First-principles data

* Ru in P63/mmc, interstitial P, under 1 bar of P2, if no compound forms: r2SCAN+rVV10 on rescaled r2SCAN geometries (remark: not checked against measurements; the small cell strains the interstitial, raising its energy) log10 of the equilibrium concentration of dissolved P in atoms per host atom at 100 °C -37.5, log10 of the equilibrium concentration of dissolved P in atoms per host atom at 400 °C -23.1, log10 of the equilibrium concentration of dissolved P in atoms per host atom at 800 °C -16.4
* AlTi in P4/mmm, point defect P_i, P_PH3 = P_H2 = 1 bar, solid solution only, compounds not considered: DFT (r2SCAN) (remark: not checked against measurements; run without spin, though r2SCAN would give the crystal moments) log10 of the equilibrium concentration of dissolved P in atoms per host atom at 100 °C -11.9, log10 of the equilibrium concentration of dissolved P in atoms per host atom at 400 °C -6.5, log10 of the equilibrium concentration of dissolved P in atoms per host atom at 800 °C -3.9